According to rev-vdW-DF2 with HSE06 band edges, Fe on C's site in 4H-SiC (space group P63mc) (on the 2a site with 4 Si neighbours at a mean 1.89 Å, with the pure elements as reservoirs) (remark: not checked against measurements) has a formation energy with the Fermi level at midgap of 4.84 eV and a defect charge state q (E$_F$ at midgap) of 0.00 e. According to HSE06 on r2SCAN geometries, an O atom (bonded to 1 In and 3 Zn; 3.37 Å from the defect) at interstitial H (charge +1; as a hydroxyl; nearest metals Ga at 2.5 Å, Zn at 2.6 Å, Zn at 2.6 Å, Ga at 2.7 Å and In at 2.7 Å) in amorphous mixed oxide of indium, gallium and zinc in the atomic proportions 1:1:2 (remark: such values missed their lab check; a learned potential made the glass) has a ¹⁷O QCC (C_Q) of 2.81 MHz. At the ωB97M-V//ωB97X-D3(BJ) level, the gas-phase Si(OCH$_3$)$_3$(CH$_2$CH$_2$CH$_3$)···SiH$_3$NHSiH$_3$ reactant complex leading to Si(OCH$_3$)$_2$(N(SiH$_3$)$_2$)(CH$_2$CH$_2$CH$_3$) + CH$_3$OH (singlet; second reactant: a molecular model of an imide bridge; surface modeled: silicon nitride) (remark: not checked against measurements) shows an enthalpy minus the summed enthalpies of the isolated reactants, all at 298 K of -31.0 kJ/mol. According to r2SCAN+rVV10, Ce-doped anatase TiO$_2$ (1 Ce replacing Ti per 16 f.u.) (stress-free, space group C2, the ideal anatase cell's axes a ≤ b) (remark: this method missed its lab check; the cell is polar, so this may be a frozen ferroelectric's response) has a soft-mode frequency ω$_s$ in the a direction of 230 cm⁻¹, a soft-mode frequency along the b axis of 230 cm⁻¹, a soft-mode wavenumber along c of 277 cm⁻¹, a ratio of the soft-mode dielectric strength to the ionic permittivity along a of 0.24, a soft-mode dielectric strength normalised to the sum over all polar phonons (E ∥ b) of 0.24 and a ratio of the soft-mode dielectric strength to the ionic permittivity along c of 0.14. According to HSE06-D3(BJ)//r2SCAN+rVV10, the reaction O-[C4H12NSi]* + HfCl4 → O-HfCl3* + [C4H12NSi]Cl at a full inhibitor layer of bis(dimethylamino)dimethylsilane (bound by SiMe2(NMe2)2 + H* → SiC4H12N* + C2H7N; 1.8 per nm²), less one molecule per cell, on amorphous Al$_2$O$_3$ with 7.2 OH/nm² (1.11 nm² surface unit cell) (remark: not checked against measurements; an unconfirmed saddle; one patch of a glass that a learned potential made; the slab has a lower form) has an apparent barrier (transition state vs. separated reactants) of -0.10 eV and a reaction barrier from the adsorbed state of 2.75 eV. At the RPBE level, a $\mathrm{Pt_{Ru}}$ center in RuSi (ruthenium monosilicide) (space group Pm$\bar{3}$m) (remark: not checked against measurements) shows a ΔE$_f$ relative to the most stable Pt site (Ru-rich limit set by E$_f$ = 0 for a native defect) of 0.00 eV, a ΔE$_f$ relative to the most stable Pt site (Si-rich limit set by E$_f$ = 0 for a native defect) of 0.00 eV and an E$_f$ − E$_f$,min for Pt sites at mid-range chemical potentials of 0.00 eV. At the HSE06 level, Te$_2$Y (space group P4/nmm) (crystal structure from r2SCAN) (remark: without dispersion, so weakly bound layers or chains may lie too far apart) shows a mean Fermi velocity v$_F$ of 15.2 ×10⁵ m/s. According to HSE06, O at an interstitial site in amorphous In-Ga-Zn oxide (In:Ga:Zn = 5:1:3 at. ratio) (site forming a peroxide in charge state 0, one O bonded to Zn (2.03 Å) and two In (2.18 and 2.65 Å), the other to two In (2.10 and 2.16 Å)) (remark: a learned potential made the glass; not checked against measurements, and a related check on crystals missed; a single hole may be bound too weakly; one site in one model) has an effective U of the defect of -0.44 eV. At the r2SCAN+rVV10 level, one Pt atom on free-standing monolayer 1H-MoS2 with one S vacancy in the upper face (remark: not checked against measurements; assumes that the spin changes freely) shows an out-of-plane diffusion barrier across the sheet from the top side, from the landing site of 5.72 eV and a permeation barrier through the sheet from the lower side, relative to the adsorption site where the atom lands of 3.01 eV. According to ωB97M-V//r2SCAN+rVV10, the reaction N-H* + Hf(NMe2)4 → N-Hf(NMe2)3* + HNMe2 (Hf(NMe2)4 = tetrakis(dimethylamido)hafnium) at a full inhibitor layer of trichloro(propyl)silane (bound by Si(nPr)Cl3 + H* → SiC3H7Cl2* + HCl; 2.6 per nm²) on amorphous Si3N4 with 4.3 NH2 and 4.3 NH per nm² (1.16 nm² cell) (remark: not checked against measurements; an unconfirmed saddle; its edge-sharing tetrahedra may be unusually reactive; one patch of a glass that a learned potential made; the slab has a lower form) has an apparent barrier (transition state vs. separated reactants) of 1.60 eV, a reaction barrier from the adsorbed state of 2.54 eV and a shift of the transition-state energy by the inhibitor, inhibited less uninhibited surface, each at its best site of 2.59 eV. At the ωB97M-V/SMD//B3LYP-D4 level, the first transition state in the aqueous cleavage of the Si-N bond of Si(NH2)2(OH)-NHSiH3 (a cluster model of silicon nitride) by water (helped by NH4⁺) (3 further explicit waters, etchant at 1 mol/L, associative path; at this point: Si-O forms and H transfer) shows a Wiberg bond index of the Si–N bond to the leaving group of 0.79, an IAO atomic charge at the Si centre of 1.78 e, a partial charge on the leaving nitrogen from intrinsic atomic orbital analysis of -1.20 e and a Si-O Wiberg bond order (forming bond) of 0.16. According to PBE0-D3(BJ)//ωB97X-D3(BJ), H + GeCl$_2$ → HCl + GeCl (abstraction, gas phase) (remark: the same calculation in ωB97M-V missed its lab check on activation energies; the saddle lies below the separated products) has a 298 K activation enthalpy for the doublet channel measured from the separated-reactant asymptote of -22.7 kJ/mol. According to LDA, t-Hf$_{0.5}$Zr$_{0.5}$O$_2$ (space group P42/nmc) with uncompensated vacancies on 1.56% of the O sublattice (coherent with the (001) plane of the polar phase at 0% biaxial strain, in its own most stable orientation, one SQS supercell (Hf$_{16}$Zr$_{16}$O$_{63}$)) (remark: the same calculation in r2SCAN+rVV10 missed its lab check) has an average clamped static dielectric constant of 56.1, an out-of-plane static permittivity at fixed strain, fourfold axis in plane of 74.8, a minimum principal value of the static relative permittivity tensor at fixed strain of 18.8, an intermediate principal static dielectric constant (strain-clamped) of 70.1 and a maximum principal value of the clamped static dielectric tensor (constant strain) of 79.3. According to ωB97M-V//ωB97X-D3(BJ), the gas-phase dissociative electron attachment e⁻ + CF3CF2CHF2 → C2F5 + CHF2⁻ (parent molecule: 1,1,1,2,2,3,3-heptafluoropropane) (remark: not checked against measurements) has a thermodynamic energy threshold E$_{thr}$ at 0 K of 3.18 eV. At the r²SCAN level, an O atom (bonded to 1 In and 2 Ga; 2.50 Å from the defect) at interstitial H (charge +1; as a hydroxyl; nearest metals Zn at 2.2 Å, In at 2.5 Å, In at 2.6 Å, Ga at 2.6 Å and In at 2.7 Å) in a-InGaZnO$_4$ (remark: not checked against measurements; a learned potential made the glass; without the cell's charged background, about 0.2 eV higher per unit of positive charge; with the core hole its sign may differ) shows an initial-state chemical shift of the O 1s binding energy from its mean in the defect-free film of 0.12 eV and an initial-state O 1s core-level binding energy shift relative to the same atom in the defect-free structure of 0.20 eV. According to rev-vdW-DF2, CH$_3$CH(CH$_3$)O/Cu(111) has a nearest surface Cu distance from adsorbate O of 2.02 Å, a C–C bond length in the adsorbate of 1.52 Å and an internal C-O bond length of the adsorbate of 1.45 Å. According to r2SCAN+rVV10//rev-vdW-DF2, SiBrCl* → SiBr* + Cl* on Si-terminated TiSi(210) (b < c < a) (remark: the same calculation in rev-vdW-DF2 missed its lab check) has a forward activation barrier from the adsorbed reactant of 0.24 eV. According to r2SCAN+rVV10, a free-standing (0001) film of 2 cation layers cut from wurtzite (P63mc) GaN (bare, faces named by its polarization as cut) (remark: not checked against measurements; the film left that phase as it relaxed, and what it became depends on the search) has a distance between cation planes 1 and 2, counting from the positively polarised side of 2.382 Å. At the ωB97M-V//ωB97X-D3(BJ) level, the gas-phase ion-pair formation e⁻ + iPrNH2 → iPr⁺ + NH2⁻ + e⁻ (parent molecule: isopropylamine) (remark: not checked against measurements) shows a thermodynamic energy threshold E$_{thr}$ at 0 K of 10.17 eV. According to LAK on r2SCAN geometries, an O atom (bonded to 3 In and 1 Ga; 3.07 Å from the defect) at interstitial H (charge -1; as a hydroxyl; nearest metals In at 2.7 Å, In at 2.8 Å, In at 2.9 Å, Ga at 2.9 Å and Ga at 2.9 Å) in amorphous mixed oxide of indium, gallium and zinc in the atomic proportions 2:1:1 (remark: such values missed their lab check; a learned potential made the glass; metals trap two of the electrons, and in HSE06 such forms are almost never as stable as charge +1; includes a lasting rearrangement of the glass) has a ¹⁷O QCC (C_Q) of -1.81 MHz. At the ωB97X-D3(BJ) level, gaseous MoOCl(NMe2)⁺ (doublet, cation of: chloro(dimethylamido)oxomolybdenum) shows a ZPE of 2.382 eV. At the PBEsol (partly with r2SCAN force constants) + T-matrix and Boltzmann transport level, Ti on B's site in zinc-blende BP (space group F-43m) (charge +1, Ti relaxed off the site, no free-carrier scattering) (remark: the same calculation in r2SCAN missed its lab check on dopants that give free carriers; from a small supercell, whose images affect the defect strongly) shows a lattice thermal conductivity κ$_L$ (300 K, 1e17 defects/cm³) of 491 W/m-K, a lattice component of the thermal conductivity at 300 K with 1 × 10¹⁸ defects per cm³ of 456 W/m-K, a κ$_{lat}$(300 K) at a defect concentration of 1×10¹⁹ cm⁻³ of 324 W/m-K, a k$_{ph}$ (300 K, defect conc. 1e20 cm⁻³) of 149 W/m-K and a lattice thermal conductivity at 300 K for a defect concentration of 1 × 10²¹ cm⁻³ of 52.0 W/m-K. At the r2SCAN ΔSCF on r2SCAN+rVV10 geometries level, a C atom (bonded to H, 2 C and Co; one of 5 alike) of intact adsorbed CoCp(CO)2 on bare RuAl(110) (coverage 1.00 per nm²) (remark: not checked against measurements) shows a core-level C 1s binding-energy shift (relative to C bonded to H, 2 C and Co in gaseous CoCp(CO)2, after adding the adsorbate-free surface's work function) of -1.55 eV, an initial-state part of the C 1s shift (relative to C bonded to H, 2 C and Co in gaseous CoCp(CO)2, after adding the adsorbate-free surface's work function) of 0.83 eV and a final-state (screening) part of the C 1s shift (relative to C bonded to H, 2 C and Co in gaseous CoCp(CO)2, after adding the adsorbate-free surface's work function) of -2.38 eV. At the r²SCAN level, Ti substituting for Al at the coincidence interface of NiAl(110) with O-terminated α-quartz SiO2(0001) (one solute atom per 1.74 nm², matched at 15:8 surface cells, rotated by 30°, SiO2 strained by 2.9% and 0.8%) (remark: not checked against measurements; an idealized interface, with no sites tried inside the SiO2; the partner has distorted; the conductor would break within itself first; the fracture surfaces are metastable; the bare oxygen-rich face may have a lower form) shows an E$_{seg}$^FS, substitutional solute from bulk NiAl to the NiAl fracture surface (negative = bound) of -0.10 eV. At the PBEsol on r2SCAN+rVV10 geometries level, Ca replacing Al at the 180° (21$\bar{3}$0) DW in wurtzite-phase AlN (IDB*, kink density 1 per 2.5 cells, wall displacement via kink migration, charge -1, wall coverage one defect per 82 Å²) (remark: not checked against measurements) shows a DW migration barrier, defect-free, same wall area of 0.940 eV. At the RPBE//PBE0-D3(BJ) level, the gas-phase reaction CH3N(CH3)CHCHN(CH3)CH3 → 2 CH3N(CH)CH3 (remark: not checked against measurements) shows a ΔH$_{rxn}$ at 298 K of 326.8 kJ/mol. At the HSE06 level, Ta on Al's site in GaAl7N8 (space group Cm) (an ordered alloy, on the 4b site with 4 N neighbours at a mean 1.89 Å) shows a maximum stable charge state of 2 e. According to r2SCAN+rVV10, an m-HfO$_2$ (111) slab in vacuum (P21/c, 8 cation layers) (H$_2$O coverage of 4 per 49 Å² on each side) (remark: not checked against measurements) has an average net cation charge from Bader analysis in cation layer 1 from the surface, mean of both surfaces of 2.66 e, an average net cation charge from Bader analysis in cation layer 2 from the surface, mean of both surfaces of 2.65 e, an average net cation charge from Bader analysis in cation layer 3 from the surface, mean of both surfaces of 2.65 e and an average net cation charge from Bader analysis in cation layer 4 from the surface, mean of both surfaces of 2.65 e. According to PBE0-D3(BJ)//ωB97X-D3(BJ), H⁺ fragment ion production via e⁻ + GaH$_3$(AsH$_3$) → GaH$_2$(AsH$_3$) + H⁺ + 2e⁻ in the gas phase (remark: not checked against measurements) has a thermodynamic energy threshold E$_{thr}$ at 0 K of 16.93 eV. At the rev-vdW-DF2 level, scission of CH$_3$Cl* into CH$_3$* and Cl* on γ-TiAl(110) terminated by Al (remark: the program warned about an electronic state) shows a C–Cl distance in the transition state, breaking bond of 2.38 Å, an absolute value of the transition-state imaginary frequency, frozen slab of 356 cm⁻¹, a net Bader charge on the adsorbate in the activated complex of -0.57 e and a ZPE(TS) − ZPE(reactant state) of -0.08 eV. According to rev-vdW-DF2, substitutional W at a lattice site 2.2 Å below the stepped Rh(211) surface (remark: this method missed its lab check on pure metals) has an E$_f$(W_Rh) with respect to solid W and Rh of -1.30 eV and a segregation energy E$_{seg}$ with respect to the same type of site at a depth of 4.5 Å (negative if this site is favoured) of -0.38 eV. According to transition-state theory on r2SCAN+rVV10, one He atom in HfSiO$_4$ (amorphous) (at one supercell's bottleneck, ringed by 3 Hf, 2 Si and 5 O atoms and centred 2.01 Å from the nearest atom of the empty host, with a closest He–O contact of 2.28 Å) (remark: not checked against measurements; a learned potential made the glass; uncertain by an order of magnitude or more; a real film may be far more permeable) has a log_10 of the 25 °C dilute-gas permeability through that cell, expressed in mol s⁻¹ m⁻¹ Pa⁻¹ of -21.7, a log_10 of the 200 °C dilute-gas permeability through that cell, expressed in mol s⁻¹ m⁻¹ Pa⁻¹ of -18.6, a log_10 of the 400 °C dilute-gas permeability through that cell, expressed in mol s⁻¹ m⁻¹ Pa⁻¹ of -17.0 and a log_10 of the 900 °C dilute-gas permeability through that cell, expressed in mol s⁻¹ m⁻¹ Pa⁻¹ of -15.3.